[PBEsol] (101) surface of α-cristobalite SiO₂ with 4.9 Q³ silanols/nm², band of the O-H stretch of weakly hydrogen-bonded OH bonded to Si (3 modes per cell) at the reacting site before the step La-O-H* + HfCl4 → La-O-HfCl3* + HCl (earlier: LaCp3 binds at O-H and loses Cp as CpH, then H2O replaces the grafted group's Cp with OH, releasing CpH (twice)), supercell cross-section 1.6 nm² (remark: not checked against measurements; other bonds also changed, which the equation doesn't show; rough, from few k-points): infrared intensity (per cell, summed over both in-plane directions) = 830 km/mol